First-principles data

[r²SCAN] Ti3Pt25 (P2/m, no. 10): magnetic moment per atom = 0.00 μB per atom
[RPBE] FeCo3Ga2(110) slab (P4/mmm, no. 123): RPBE-calculated oxygen adsorption energy ΔE_O* = -0.11 eV
[LDA] LaGaN (P4/nmm, no. 129), neutral gallium-site vacancy (V_Ga), μ_Ga at the Ga-rich limit: ΔEf = 0.86 eV
[HSEsol] LiCuO2 (C2/m, no. 12): formation enthalpy = -1.12 eV/atom